First-principles data

ordered Hf0.5Ti0.5Fe2 in No. 164 was studied in DFT (r2SCAN) (remark: doubtful), where its enthalpy of formation equals -0.23 eV per atom. Within DFT (r2SCAN), InYOSe2 in No. 129 is found to have an enthalpy of formation of -2.03 eV per atom. Within DFT (LDA), MgSrSi in No. 62 (remark: doubtful: it includes the strain energy of another functional's geometry) is found to have an enthalpy of formation of -0.45 eV per atom. AlGa2PS3 in No. 8 was studied in TM, where its enthalpy of formation equals -0.73 eV per atom. Within DFT-PBEsol, GaNi2Pt in No. 119 is found to have an enthalpy of formation of -0.38 eV per atom. Within MACE-MPA-0 (machine-learned potential), Cu2HgGa2S5 in Cm is found to have an enthalpy of formation of -0.47 eV per atom. Within DFT-PBEsol, NbZr3CN2 in No. 44 is found to have an enthalpy of formation of -1.29 eV per atom. Within SCAN, Pb3Sn3Se2Te4 in No. 8 (remark: doubtful: it includes the strain energy of another functional's geometry) is found to have an enthalpy of formation of -0.36 eV per atom.